First-principles data

Compound  Space group  Case  Theory  Remark  Result
ScRhZn₄  F4̄3m, No. 216  -  TASK  -  harmonic mean of the directional hole effective masses 0.145 m₀
ordered Hf₀.₅Zr₀.₅RuSb  P4̄m2, No. 115  -  DFT-r2SCAN  -  electronic DOS in a window of about ±0.4 eV centered on the Fermi energy 1.028 states/eV per atom; highest zone-center phonon frequency of the computed cell 202.8 cm-1; mixing enthalpy with respect to F4̄3m HfRuSb and F4̄3m ZrRuSb -0.301 meV/atom
Sr₃In₂As₄  C2/m, No. 12  -  DFT-HSE06  -  calculated band gap 0.8 eV
antiferroelectric potassium cyanide  -  shear strain of +4.5% between the [001] and [100] directions  r2SCAN+D3(BJ)  -  calculated direct band gap 5.859 eV
LiAgTe  F4̄3m, No. 216  -  TASK  -  calculated band gap 1.6 eV
ordered Cs₀.₅Rb₀.₅MgP  P4mm, No. 99  -  PET-MAD-S 1.6 (machine-learned potential)  -  VRH shear modulus G 19.65 GPa; polycrystalline Young's modulus (Hill) 46.34 GPa; elastic stiffness c11 70.79 GPa; elastic stiffness c12 5.88 GPa; elastic stiffness c13 12.88 GPa; elastic stiffness c33 27.88 GPa
KNaPH  P3m1, No. 156  -  MACE-MPA-0 (machine-learned potential)  without LO-TO splitting  ω_max(Γ) 1983 cm-1
Lu₂Ga  I4/mmm, No. 139  -  optPBE-vdW  -  electronic DOS in a window of about ±0.2 eV centered on the Fermi energy 0.779 states/eV per atom; mean Fermi velocity ⟨vF⟩ 3.276 10⁵ m/s
GeSi₈C  R3m, No. 160  -  PET-OMat-S (machine-learned potential)  -  elastic stiffness c44 55.16 GPa; νH 0.238; estimated Vickers hardness (empirical correlation) 8.559 GPa; longitudinal sound velocity vl (polycrystalline) 7.737 km s⁻¹; isotropic aggregate VS 4.535 km s⁻¹; Debye temperature from elastic constants 564.6 K
BaPdGa  P4/nmm  -  DFT-HSE06  doubtful: it includes the strain energy of another functional's geometry  ΔEf -0.7 eV/atom
ScMoSnN  P63mc  -  DFT-PBEsol  -  electronic DOS in a window of about ±0.2 eV centered on the Fermi energy 0.312 states/eV per atom; VRH shear modulus G 79.58 GPa; polycrystalline Young's modulus (Hill) 203.0 GPa; elastic stiffness c11 242.8 GPa; elastic stiffness c12 101.6 GPa; elastic stiffness c13 100.6 GPa
ordered Mg₀.₂Cd₀.₈Se₀.₆Te₀.₄  R3m, No. 160  -  AM05  -  volume per atom 31 Å³ per atom